- Hf in place of one Pd atom 4.5 Å below the Pd(111) surface: rev-vdW-DF2 z(Hf) − z(top atoms of clean surface) -4.47 angstrom, shift of Hf from its lattice site 0.04 angstrom, shortest Hf–Pd distance 2.75 angstrom, net Bader charge of Hf 1.71 e, largest host-lattice atomic displacement u_max 0.06 angstrom